DFT results

Formula	Symmetry	System	Functional	Remark	Calculated bandgap [eV]	expt.
TaAg8	I4/mmm	ε_biax = -1.6% in the (001) plane	PBEsol	-	0.00	-
ScCuP2Se6	P-31c	-	r2SCAN	-	0.93	-
RhCo3Ag3Cu	P-4m2	-	WC	-	0.00	-
HfZrSnTe6	P3m1	+0.8% biaxial strain in the (11-20) plane	HSE06	-	0.00	-
NiCO3	R-3c	+2% [1-100] uniaxial strain, lateral dimensions fixed	r2SCAN	not the ground state	2.37	-
CoAg2AuIn2	P-4m2	-	HSE06	-	0.00	-
La2Pd2O7	Fd-3m	using the La2Ni2O7 cell parameters	WC	-	0.61	-
PbZrO3	Amm2	+1.5% [001] uniaxial strain, lateral dimensions fixed	HSE06	-	3.71	-
Mg2CdZn2Se5	I-4m2	+3.6% uniaxial strain parallel to [100]	PBEsol	-	1.37	-
In2Si2O7	Fd-3m	+1% biaxial strain in the (001) plane	revM06	-	5.74	-
BaCaPb	P4/nmm	-	WC	-	0.18	-
La2RhIn4Si2	I4/mmm	-	HSE06	-	0.00	-
Mn6ZnGeN2	P4/mmm	-	HSE06	-	0.00	-
Cs3TaO4	Imm2	-	r2SCAN	-	3.94	-
CS2	Pa-3	at 1.5 GPa	r2SCAN+D4	-	3.14	-
InAlNAs	Pmm2	-	PBEsol	-	0.00	-
Al5NAs2Bi2	R3m	using the Al5NAs2Sb2 cell parameters	N12	-	0.00	-
Rh4Co5Ni	P-6m2	-	PBEsol	-	0.00	-
ordered HfSe2.5S0.5	Pm	using the Ti2Se5S cell parameters	r2SCAN+D3(BJ)	-	0.00	-
ordered Ti0.5Hf0.5N	R-3m	at p = 6 GPa	LAK	-	0.00	-
WV2S2Se4	P3m1	[11-20], [1-100] shear strain component = +4.5%	LDA	-	0.00	-
Ta5Se4	I4/m	-	LDA	-	0.00	-
EuGe2-type BaSi2	-	ε_biax = -1.5% in the (11-20) plane	HSE06	-	0.00	unstrained BaSi2 (orthorhombic): band gap = 1.3 eV (polycrystal, resistivity vs temperature)
RuP	Pnma	at 8 GPa	PBEsol	-	0.00	-